{"formula": "Si at the Σ9 symmetric tilt GB in fcc Rh with boundary plane (221) and tilt axis [1-10]", "case": "solute concentration per unit boundary area: 1.15 nm⁻²", "xc": "r²SCAN", "remark": "this method missed its lab check", "segregation energy from its most stable site in bulk Rh (negative if bound) (most stable site) [eV]": -0.55}